We ran RPBE at r²SCAN's lattice on B on Ge's site next to a vacancy of Si in zinc-blende SiGe (F-43m) (an ordered alloy, charge +1, C3v symmetry) and found that its average distance between the defect B and its 3 neighbouring Si atoms in a supercell of 64 lattice sites sampled at a single k-point is 2.023 angstrom.